DFT results

- orthorhombic Ca$_2$PtO$_4$ [Imma]: r²SCAN+rVV10 electron effective mass 1.00 electron masses
- B2 CoAl [Pm-3m], +2% biaxial strain in the (111) plane: HSE03 lowest optical phonon at the zone centre (negative if imaginary) 306.4 cm⁻¹
- Hf2Pt2GaSb [I-42d]: PBEsol elastic Debye temperature 274.7 K
- trigonal LiYS$_2$ [P3m1]: HSE06 calculated smallest direct gap 4.264 eV, hole mass (harmonic mean over directions) 0.586 m_e
- InLi₂RbBr₅Cl [#1]: PBEsol volume 31 Å³ per atom
- Ca2FeCo3Si4 [C222]: PBEsol density of states within about 0.4 eV of the Fermi level 0.570 states/eV per atom, shear modulus (Hill average) 83.15 GPa, Young's modulus (Hill average) 203.4 GPa, highest zone-centre vibration of the computed cell 418.8 cm⁻¹, energy of mixing from CaFe2Si2 and CaCo2Si2 in the I4/mmm structure -7.322 meV/atom, Poisson's ratio (Hill average) 0.223
- rhombohedral ScYO$_3$ [R$\bar{3}$]: r2SCAN volume 13 Å³ per atom
- tetragonal Ga$_2$Al$_3$P$_5$ [I$\bar{4}$m2], in the unit cell of Ga$_2$Al$_3$As$_5$: PBEsol lowest optical phonon at the zone centre (negative if imaginary) 77.40 cm⁻¹
- tetragonal scheelite BiVO$_4$ [I4$_1$/a], biaxially strained by -2% in the (001) plane: evGW@r²SCAN calculated smallest direct gap 4.150 eV
- LiTiZnGa [Pmmm], on the lattice of MgTiZnGa: PBEsol phonon-limited resistivity at 300 K 26 μΩ cm
- rhombohedral Ti$_2$Pd$_2$GeSi [R3m], biaxially strained by +1.2% in the (0001) plane: r2SCAN calculated smallest direct gap 1.299 eV
- monoclinic CrCuTe$_4$ [P2/m], biaxially strained by -3% in the (100) plane: PBEsol+DMFT largest lasting moment of a d shell in the paramagnet 3.271 μB, largest instantaneous moment of a d shell 3.506 μB
- monoclinic Ti$_2$Pd$_3$ [C2/m]: HSE06 (remark: doubtful: it relaxed to a cell whose proportions differ from the given one's by over 8%) density of states within about 0.2 eV of the Fermi level 0.464 states/eV per atom
- cubic CaSn$_2$ [Fd$\bar{3}$m]: HSE06 volume 29 Å³ per atom
- triclinic Pd$_2$PtTeS$_4$Se [P1]: rVV10 volume 20 Å³ per atom
- Hf2PbGeO8 [Cmmm]: r2SCAN electron effective mass 0.30 electron masses